Simulation summary

| Formula | Space group | Case | Functional | Remark | Substitution energy [eV] |
|---|---|---|---|---|---|
| TaO2F | Imma | Nb substituting for Ta, 1 in 8 | HSE06 | - | 0.7 |
| delafossite CuAlO2 | R-3m | Ge substituting for Cu, 1 in 7 | PET-OMAD-S (machine-learned potential) | - | 0.6 |
| Ag2AlTeSe4 | P1 | point defect Si_Al, 1 in 4 | PET-OMAD-S (machine-learned potential) | - | 0.3 |
| Cu3SbS4 | Pmn21 | point defect F_S (site 3 of 3), 1 in 16 | HSE06 | doubtful: it includes the strain energy of another functional's geometry | -1.3 |
| Sr2PtH4 | I4/mmm | point defect Ag_Pt, 1 in 5 | WC | doubtful: it includes the strain energy of another functional's geometry | 1.4 |
| Rh2CuGe | Fm-3m | Fe substituting for Rh, 1 in 16 | r2SCAN | - | 1.2 |
| La2Ir3CuP4 | C222 | point defect Ag_Ir (4-fold site), 1 in 9 | PET-OMat-S (machine-learned potential) | - | 0.5 |
| In4Al3P2As5 | Cm | Si substituting for As (site 1 of 5), 1 in 15 | MACE-MPA-0 (machine-learned potential) | - | 1.4 |
| fergusonite LuTaO4 | C2/c | point defect P_O (3-fold site), 1 in 16 | r2SCAN | - | 7.9 |
| Ta4RhCo | P4/mcc | point defect Cu_Co, 1 in 4 | MS-PBEl | doubtful: it includes the strain energy of another functional's geometry | 1.1 |
| K2Te3 | Pnma | point defect Na_K, 1 in 24 | HSE06 | - | 0.5 |
| Ba3SiO5 | I4/mcm | Cd substituting for Si, 1 in 4 | HSE06 | - | 11.1 |